DFT results

| Compound | Functional | Formation energy [eV/atom] | expt. |
|---|---|---|---|
| cubic ZrBaO3 | GGA-PBE | -3.3 | formation enthalpy -1779.5 kJ/mol (298 K) |